Calculated properties

[r2SCAN ΔSCF on r2SCAN+rVV10 geometries] bare monoclinic HfO2(001), surface Hf atom (bonded to 5 O, and to F of the adsorbate; 0.9 Å below the adsorbate-free surface's top heavy atom; Hf-O 1.92 to 2.41 Å, Hf-adsorbate F 2.08 Å) beside reacted hexafluorobutadiene (split into C4F4 (on Hf and O) and 2 × F (on Hf)), coverage 0.95 per nm² (remark: its lab check passed, but had no case like this; the surface is metastable, as it has a lower form; other products may be lower; less sure for a transition metal in a compound): core-level Hf 4f7/2 binding-energy shift (relative to the substrate's own line) = 0.32 eV, initial-state part of the Hf 4f7/2 shift (relative to the substrate's own line) = 0.06 eV, final-state (screening) part of the Hf 4f7/2 shift (relative to the substrate's own line) = 0.26 eV